Simulation summary

[GGA-PBEsol] one adsorbed tungsten atom at a step with a triangular microfacet (B type) on the (111) surface of rhodium (remark: the same calculation in r2SCAN+rVV10 missed its lab check on metal adatoms; the adatom is metastable, as it's lower once it enters or rearranges the surface): step-foot adsorption energy, E_ads = E(slab+atom) − E(slab) − E(atom) = -8.397 eV
[LAK on r²SCAN geometries] amorphous In-Ga-O with In:Ga = 2:1, In atom (with a share of the trapped electrons; neighbours O at 2.17, 2.19, 2.22 and 2.29 Å; nearest metal In at 2.97 Å; 3.59 Å from the defect) at interstitial H (charge -1; as a hydroxyl; nearest metals In at 2.4 Å, In at 2.6 Å, In at 2.7 Å, In at 2.8 Å and Ga at 3.1 Å) (remark: such values missed their lab check, which had only other elements; a learned potential made the glass; metals trap two of the electrons, and in HSE06 such forms are almost never as stable as charge +1; the sign means little, as η is near 1): C_Q (e²qQ/h) of ¹¹⁵In = 105 MHz, η (EFG) = 0.87
[r²SCAN] amorphous In-Ga-O with In:Ga = 3:1, O atom (bonded to 4 In; 3.35 Å from the defect) at an O vacancy (charge +2; the missing O was bonded to 4 In and 1 Ga; nearest metals Ga at 2.2 Å, In at 2.2 Å, In at 2.4 Å, In at 2.5 Å and In at 2.6 Å) (remark: such values missed their lab check; a learned potential made the glass; includes a lasting rearrangement of the glass): ¹⁷O NMR quadrupolar coupling parameter C_Q = -1.79 MHz, η (EFG) = 0.31
[r²SCAN] amorphous In-Zn-O with In:Zn = 1:1, 10 non-hydroxyl O atoms (those within 4 Å of the defect) at interstitial H (charge -1; as a hydroxyl; nearest metals In at 2.6 Å, In at 2.6 Å, Zn at 2.7 Å, In at 2.7 Å and In at 2.9 Å) (remark: not checked against measurements; a learned potential made the glass; it may ionize in a larger cell; metals trap two of the electrons, and in HSE06 such forms are almost never as stable as charge +1; without the cell's charged background, about 0.2 eV higher per unit of positive charge): mean O 1s ΔBE (initial state, same atoms, defective minus defect-free) = -0.04 eV
[scalar-relativistic PBE0] isolated Cr⁰–Zn⁰ atom pair, state: lowest found, energy reference: free atoms (remark: not checked against measurements): interaction energy ΔE_int at 0.6 Å = 624.7 eV, interaction energy ΔE_int at 0.7 Å = 358.3 eV, interaction energy ΔE_int at 0.8 Å = 218.9 eV, interaction energy ΔE_int at 0.9 Å = 138.2 eV, interaction energy ΔE_int at 1 Å = 88.92 eV, interaction energy ΔE_int at 1.1 Å = 57.92 eV
[r²SCAN with HSE06 band edges + a polaron self-interaction correction] ceria (CeO2) in Fm-3m, interstitial Zn (remark: a lower state may be missing): zero-phonon line for hole capture in charge state +1 = 3.21 eV, E_rel (h⁺ capture at q = +1) = 0.44 eV, average phonon energy for hole capture in charge state +1 = 64 meV, lower-bound estimate of the Huang–Rhys parameter S for hole trapping in charge state +1 = 6.9, classical barrier ΔEb for non-radiative hole capture in the +1 charge state = 4.36 eV, full width at half maximum of the emission band at 300 K for hole capture at charge +1 = 0.43 eV
[a mean-field microkinetic model on optB88-vdW//rev-vdW-DF2 (worse than guessing on published processes)] thermal-mode ALD Ru on Ru(0001) (precursor: Ru(PF3)5, co-reactant: N2O), doses: 10 Pa for 2 s then 100 Pa for 10 s, with 5 s purges (remark: this model missed its lab check; self-limited growth): net Ru GPC at 300 °C = 0.34 atoms/nm², net Ru GPC at 400 °C = 0.73 atoms/nm²
[RPBE on r²SCAN+rVV10 geometries] short-circuited W(110)/Hf0.5Zr0.5O2(001)/W(110) capacitor with a polar Pca2_1 film, 8 cation planes thick, ordered alloy, bcc W strained to fit the film, abrupt single-domain model, polarization counted from cubic fluorite, with 1/2 O removed for each outermost cation at its top interface, polarized away from the top interface (remark: not checked against measurements; includes any change in the interface's reconstruction): relative formation energy ΔEf (stoichiometric interface as zero, O2 reservoir at 0 K, uncorrected) = 3.59 eV per O removed
[r²SCAN on r²SCAN+rVV10 geometries] free-standing (100) slab of polar orthorhombic (Pca21) ZrO2 with 6 cation layers, polar axis c, 1×2 cell, bare, doped with 1 Al for Zr and 1 interstitial H per 51 Å² cell, dopants in the middle layers (remark: not checked against measurements; the doped film is only metastable): E_sol (from α-Al2O3 and H2O, releasing m-ZrO2) = 0.527 eV per Al, magnitude of the dopant-induced change in the vacuum potential step across the slab = 0.07 eV
[HSE] F occupying the oxygen site in a-InGaZnO4, mean over 11 sites with 1 In + 1 Ga + 1 Zn around the defect's anion, Fermi level at the conduction band minimum, against ½F2 and ½O2 (remark: a learned potential made the glass; not checked against measurements; some sites trap no further electrons): formation energy in charge state +1 = -0.87 eV
[optB88-vdW//r²SCAN+rVV10] amorphous HfO2 with 6.7 OH per nm², reaction [C2H3O2]* + Hf(MeCp)2Me2 → Me* + [C2H3O2]Hf(MeCp)2Me* (Hf(MeCp)2Me2 = dimethylbis(methylcyclopentadienyl)hafnium) at a full inhibitor layer of acetic acid (bound by AcOH + OH* → C2H3O2* + H2O; 6.7 per nm²), 1.19 nm² cell (remark: not checked against measurements; one patch of a glass that a learned potential made; other bonds change too): energy of the adsorbed products relative to the separated reactants = 0.64 eV
[optB88-vdW//rev-vdW-DF2] MoO(NH3)Cl2* → MoOCl2* + NH3* on the Mo/N-terminated β-Mo2N(001) surface (remark: this method puts whole depositions too far uphill; the program warned about an electronic state): reaction energy E_rxn, non-interacting separate adsorbates = -0.03 eV
[RPBE ΔSCF on r²SCAN+rVV10 geometries] 0.5 ML O(3-fold hollow)/Mo(110)-(2×1), surface Mo atom (bonded to O and 10 Mo, and to O of the adsorbate; 1.1 Å below the adsorbate-free surface's top heavy atom) beside the adsorbed product of the step MeOH → OMe* + H* (MeOH dissociates at a bond to H), coverage 0.89 × 10¹⁴ cm⁻² (remark: the product may have lower forms): Mo 3d5/2 core-level binding energy relative to EF (calibrated against one experimental peak) = 228.20 eV, EB(Mo 3d5/2) − EB(substrate Mo 3d5/2) = 0.30 eV
[r²SCAN ΔSCF on r²SCAN+rVV10 geometries] amorphous SiO2 with 4.1 Si-CH3 per nm², C atom (in C5H2F6O2; bonded to O and 2 C, and to C of the surface) of reacted hexafluoroacetylacetone (enol) (turned into C6H5F6O2 (with CH3 from the slab, on Si)), coverage 0.69 per nm² (remark: its lab check passed, but had no case like this; one small patch, and a learned potential made the glass; other products may be lower): C 1s core-level binding energy (CLBE, from the surface's pre-adsorption vacuum level, aligned to one measured peak) = 292.93 eV
[PBE0-D3(BJ)] gaseous Cr(PF3)6: interatomic distance between the central chromium atom and the phosphorus atom of the ligand = 2.191 angstrom, IAO charge on the central Cr = -0.45 e, Bader charge of the central Cr atom = 0.54 e
[RPBE] C at the Rh(111)/α-quartz SiO2(0001) coincidence interface with O-terminated SiO2, area per solute 0.81 nm², supercell with 13:4 surface cells, rotation angle 13.9°, in-plane strains in SiO2 of -1.5% and -1.5% (remark: the same calculation in r2SCAN missed its lab check; an idealized interface, with no sites tried inside the SiO2; the fracture surfaces are metastable; the bare oxygen-rich face may have a lower form): change in Griffith work of interfacial separation per solute atom (Rice-Wang, negative if embrittling), solute on the rhodium fracture surface = -0.39 eV
[RPBE//rev-vdW-DF2] the reaction SiH2CH3* → CH3* + SiH2* on Si-terminated PtSi(011) (axes b < a < c): intrinsic activation energy of the surface step, from the adsorbed reactant = 1.37 eV
[HSE06 on r²SCAN+rVV10 geometries] polar orthorhombic (Pca21) ZrO2 with Ba on 3.12% of the cation sites and compensating vacancies on 1.56% of the O sites, stress-free, one quasi-random Zr31BaO63 cell, uniform polarization reversal through the tetragonal structure (remark: not checked against measurements; the reversed state isn't stable): Eb to reach the tetragonal phase = 33.3 meV per formula unit
[harmonic transition-state theory on r²SCAN+rVV10//rev-vdW-DF2] reaction Mo((CH3)3CN)* → Mo(CH3C(CH2)(CH3)N)* + H* on Mo/Si-terminated tetragonal MoSi2(110) (remark: the same calculation in rev-vdW-DF2 missed its lab check on barriers; the barrier may be too low, as DFT didn't follow the whole path): log₁₀ of the forward rate constant kf (s⁻¹) at 200 °C = -1.4, log₁₀ of the forward rate constant kf (s⁻¹) at 300 °C = 1.0, log₁₀ of the forward rate constant kf (s⁻¹) at 400 °C = 2.7, log10 of the backward rate constant in site⁻¹ s⁻¹ at 300 °C and unit coverages = 3.0
[r²SCAN] Al_i in amorphous W2C, relaxed from the largest voids, site-averaged (remark: a learned potential made the glass): net Bader charge on Al in the relaxed resting position = 2.11 e, Bader volume of Al at its equilibrium site = 4.8 Å³, magnetic moment on Al at its relaxed site = 0.0 μB, nearest-neighbor distance of Al in the relaxed structure = 2.03 angstrom
[r²SCAN] V_O near the a-HfO2/a-Al2O3 interface, layer: amorphous HfO2, distance from interface 2: 1.7 Å, bonded atoms: 1 Al + 2 Hf (remark: one site in one model; shallow levels aren't counted; includes a wider rearrangement of the stack; the carrier is trapped on other atoms nearby; a lower structure may be missing): equilibrium trap charge state with EF at Ev of a-HfO2 = 2 e, q at EF = E_CBM of amorphous HfO2 = -1 e
[RPBE] B2 ruthenium monoaluminide in No. 221, Ti dopant on an Al site (Ti_Al) (remark: not checked against measurements): principal value of the isotropic elastic dipole tensor, P (positive = expansive) = 2.8 eV
[LDA] rock salt Zn0.67Mg0.33O with uncompensated vacancies on 2.08% of the O sites, zero stress, one Zn32Mg16O47 special quasirandom structure (SQS) (remark: not checked against measurements): a lattice parameter = 4.193 angstrom
[ωB97M-V with measured sublimation enthalpies] reaction Co(acac)2(g) + H2(g) → Co(s) + 2 CH3CCH(g) + C2H4(g) + 2 CO(g) + 2 H2O(g), acac: acetylacetonate (remark: this method missed its lab check): ΔH(298 K) of reaction = 5.09 eV